FePt6Cu (P4/mmm, No. 123) was studied in DFT (LDA), where its heat of formation equals -0.14 eV/atom.